Formula; Space group; Case; Theory; Result
half-Heusler SnPdTi; -; p-type carriers; HSE06 with spin–orbit coupling; "thermoelectric power at 300 K and a carrier density of 1e+18 cm⁻³ 640 uV/K; thermoelectric power at 300 K and a carrier density of 1e+19 cm⁻³ 442 uV/K; thermoelectric power at 300 K and a carrier density of 1e+20 cm⁻³ 249 uV/K; thermoelectric power at 300 K and a carrier density of 1e+21 cm⁻³ 89 uV/K"
Cu2CaS2; P-3m1; -; r2SCAN; "strongest infrared line wavenumber 229 cm^-1; absolute infrared intensity of the most intense band 830 km/mol; total infrared intensity 1392 km/mol; ωLO,max 328 cm^-1"
orthorhombic CaZrO3; Pnma; -; r2SCAN; gravimetric heat capacity (T = 300 K) 0.567 J/(g K)
selenium dioxide (SeO2); P2_12_12_1; -; r2SCAN and r2SCAN+rVV10; low-frequency dielectric constant 10
MgSrBaP2; Cmc2_1; p-type carriers; HSE06 with spin–orbit coupling; "thermoelectric power at 600 K and a carrier density of 1e+18 cm⁻³ 614 uV/K; thermoelectric power at 600 K and a carrier density of 1e+19 cm⁻³ 418 uV/K; thermoelectric power at 600 K and a carrier density of 1e+20 cm⁻³ 235 uV/K; thermoelectric power at 600 K and a carrier density of 1e+21 cm⁻³ 100 uV/K"
BaMo2O16P4; P2_1/c; -; r2SCAN+U; "Ba RMS displacement per axis at 298 K 0.141 Å; Mo RMS displacement per axis at 298 K 0.073 Å; P RMS displacement per axis at 298 K 0.077 Å; O RMS displacement per axis at 298 K 0.111 Å"
Ag6MnGeS8; F-43m; -; r2SCAN; "maximum phonon frequency 392 cm^-1; mean vibrational frequency 170 cm^-1; Debye characteristic temperature from the first moment of the phonon spectrum 327 K; width of the largest phonon bandgap 81 cm^-1; ZPVE 31.7 meV atom⁻¹; cV(298 K) 0.359 J/(g K)"
InAgTeS; I2_12_12_1; -; r2SCAN and r2SCAN+rVV10; largest electronic linear electro-optic coefficient r^el 3.03 pm/V